Computed values

Formula; Space group; Functional; Remark; Magnetic moment [μB per atom]
Pt5Be4Cd; P4/mmm; LDA; -; 0.00
Th2Au2In; P4/mbm; r²SCAN; -; 0.00
K2B2Se7; C2/c; r²SCAN; -; 0.00
Ni3Se8; R-3; r2SCAN+rVV10; the magnetic order is undecided; 0.09
HoNi5Si2; Immm; r²SCAN; 4f moments left out; 0.00
ScGa15Al16As32; I-42m; r2SCANh; -; 0.00
CePt3B; P4mm; r²SCAN; the magnetic order is undecided; 0.18
Ca3Au2Bi2; Immm; r2SCAN+rVV10; -; 0.00
Fe5Co; Cmmm; r²SCAN; -; 2.51
NiRhGe2; P21/m; r²SCAN; -; 0.00
thallium zinc phosphate (TlZnPO4); P21; r²SCAN; -; 0.00
LuWO4; P2/c; r2SCAN+rVV10; -; 0.00
Ca2Cd2Bi3; C2/m; r2SCAN+rVV10; -; 0.00
Fe7Ni; Im-3m; r²SCAN; -; 2.45
CaTl2Bi; P4/mmm; r2SCAN+rVV10; -; 0.00
K16Na16(TeSeO2)(TeO3)15; P1; r²SCAN; -; 0.00
Ti5Ir; Cmmm; PBEsol; -; 0.00
LaCu6Si2; P4/mmm; r²SCAN; -; 0.00
BiTeBr; P3m1; HSE06+D3; -; 0.00
monazite-type CaSO4; P21/c; r²SCAN; -; 0.00
La16Ni7MnIr8O48; P-1; r2SCAN+U; the magnetic order is undecided; 0.09
Na2Zn2Si2O7; Ama2; r2SCAN+rVV10; -; 0.00
Ba8Sr8Ca7SnMo8O48; F-43m; r²SCAN; the magnetic order is undecided; 0.02
Sc2Ag2Zn15; R-3m; r²SCAN; -; 0.00